| Compound | Symmetry | Case | Functional | Remark | Result |
|---|---|---|---|---|---|
| HBr adsorbed on Br-precovered Mo(321) with 6.3 Br atoms per nm² | - | surface cell area 1.11 nm² | rev-vdW-DF2 | - | total net Bader charge summed over the adsorbate atoms -0.01 e; work function change upon adsorption, ΔΦ 0.13 eV; largest harmonic frequency of the adsorbed species 2430 cm^-1 |
| IrCp(CO)2 adsorbed on Ir(211) precovered with 5.5 H per nm² | - | surface cell area 1.82 nm² | rev-vdW-DF2 | this method missed its lab check on clean surfaces; an adsorbate's ring lies on the surface, and has nearly left its metal; a pose with a barely broken bond is lower; an adsorbed state may be short-lived; it may split as it lands | weakening of adsorption relative to the clean surface (positive if weaker) 1.26 eV |
| BSG oxide with a 4:15 B-to-Si atomic ratio (simulation cell Si₃₀B₈O₇₂) | - | reaction Si-O + NH3 → Si-NH2 + H-O of one molecule with one Si-O bond, after reaction at a typical 1.61 Å bond between the Si under attack (4 O neighbors) and the leaving O (2 Si neighbors, bond angle 153°) | r2SCAN+rVV10 | the glass is a bond-switching model | interatomic distance from the attacked Si center to the leaving-group O 3.17 Å; d(Si–N) between the attacked atom and the N from the molecule 1.71 Å; N(molecule)–H(transferred) distance 1.59 Å; d(O_leaving–H_transferred) 1.00 Å |
| ZrSSe/SnSe₂ van der Waals bilayer sliding from AbC AbC to AbC BcA stacking, upper ZrSSe layer with Se facing SnSe₂, S facing vacuum and Zr in between | - | registry given bottom first, anions in caps, strained to a shared lattice constant a | r2SCAN+rVV10 | not checked against measurements | in-plane lattice parameter a 3.773 Å; biaxial lattice strain on SnSe₂ -1.11 %; biaxial strain, ZrSSe layer with Se-Zr-S ordering from the bottom 1.07 %; magnitude of the electrostatic potential step across a lone ZrSSe layer on this lattice 0.092 V; change in the electrostatic potential step (top vacuum minus bottom vacuum) 55.5 mV; switchable out-of-plane polarization P_2D (half the absolute change in dipole per area) 0.246 pC/m |
| cubic BAs | - | interstitial hydrogen (Hᵢ), charge state +1, Cs symmetry | HSE06 at r2SCAN's lattice | - | length of the H–B bond at the defect center in a supercell of 64 lattice sites with single-k-point sampling 1.257 Å |
| MgO | Fm-3m | Ga on Mg's site next to N on O's site, charge +1, spin 1/2, about C2v symmetry, nucleus: Ga with 1 N at 1.99 Å and 5 O at 2.02 to 2.06 Å, part of the defect, 1.99 Å from the atom with the most spin | PBEsol on HSE06 geometries | the isotropic part lacks core polarization | ⁶⁹Ga isotropic hyperfine coupling -104 MHz; Ga-69 dipolar hyperfine constant A_dip (A∥ = A_iso + 2A_dip) 0.78 MHz |
| gaseous SiCl3(OCH2CF3) | - | name: trichloro(2,2,2-trifluoroethoxy)silane | G0W0@ωB97X-D3(BJ)//ωB97X-D3(BJ) | - | E_B of occupied level 1 (numbered from the HOMO, degenerate levels grouped) 12.2 eV; E_B of occupied level 2 (numbered from the HOMO, degenerate levels grouped) 12.3 eV; E_B of occupied level 3 (numbered from the HOMO, degenerate levels grouped) 12.5 eV; E_B of occupied level 4 (numbered from the HOMO, degenerate levels grouped) 12.9 eV; E_B of occupied level 5 (numbered from the HOMO, degenerate levels grouped) 13.0 eV; E_B of occupied level 6 (numbered from the HOMO, degenerate levels grouped) 13.3 eV |
| 4H-SiC | P63mc | vacancy of Si next to interstitial O, on the quasi-cubic site of Si, net spin 1 μB at charge -1 and 0 μB at charge -2, in a metastable form at charge -1 | r2SCAN + one-dimensional multiphonon theory with HSE06 coupling | the same atoms are lower as another defect; such values missed their lab check badly, and real capture can be far faster | σ_n (direct multiphonon, 300 K, q = -1) 5.2e-17 cm² |
| clean β-Si₃N₄(0001) surface | - | N atom (bonded to 2 C and Sn; N-C 1.44 Å, N-Sn 2.04 Å) of intact adsorbed Sn(NMe2)4, at a coverage of 0.67/nm² | r2SCAN ΔSCF on r2SCAN+rVV10 geometries | not checked against measurements; the surface is metastable, as it has a lower form | XPS chemical shift of N 1s relative to nitrogen bonded to 2 C and Sn in gaseous tetrakis(dimethylamino)tin 0.61 eV; N 1s XPS binding energy shift due to initial-state effects, relative to N attached to 2 C and Sn in tetrakis(dimethylamino)tin (TDMASn) vapor 1.42 eV; relaxation contribution to the N 1s BE shift relative to N bonded to 2 C and Sn in the free Sn(NMe2)4 molecule -0.81 eV |
| dissociation of adsorbed SiH₂I₂ into SiH₂I* and I* on the Co/Si-terminated (100) surface of CoSi at an I precoverage of 5.1 nm⁻² | - | surface cell area 1.17 nm² | harmonic transition-state theory on optB88-vdW//rev-vdW-DF2 | the same calculation in rev-vdW-DF2 missed its lab check on clean surfaces' barriers; it may split as it lands; the layer rearranges into a higher form than its reference, and a lower one may exist; the search may have missed a lower arrangement of the layer; only an estimate, as no saddle converged | log10(k_f/s⁻¹) at 200 °C -3.7; log10(k_f/s⁻¹) at 300 °C -1.0; log10(k_f/s⁻¹) at 400 °C 0.8 |
| perovskite SrZrO₃ supercell of 8 formula units with 1 Zr replaced by Mg and another 2 by Nb | - | most favorable arrangement found, cell and ions relaxed, space group P1̄, referred to pseudo-cubic axes a ≤ b ≤ c | PBEsol on r2SCAN+rVV10 geometries | not checked against measurements | mean Born dynamical charge of strontium in the a direction 2.53 e; site-averaged b-axis Born effective charge of strontium 2.50 e; average Born effective charge of Sr along the c axis 2.54 e; mean Born dynamical charge of magnesium in the a direction 2.42 e; site-averaged b-axis Born effective charge of magnesium 2.72 e; average Born effective charge of Mg along the c axis 2.72 e |
| first transition state in the aqueous cleavage of the Si-O bond of Si(OSiH3)(OH)2-OH (a cluster model of SiO2) by HF with H3PO4 | - | 3 further explicit waters, etchant at 1 mol/L, its parts already together, associative path; at this point: Si-F forms and H transfer | B3LYP-D4/C-PCM | - | Si(central)–O(leaving) bond length 1.656 Å; imag. freq. (abs. value) 171 cm^-1; Si-F distance (forming bond) 2.197 Å; forming bond–leaving group bond angle 83 degrees |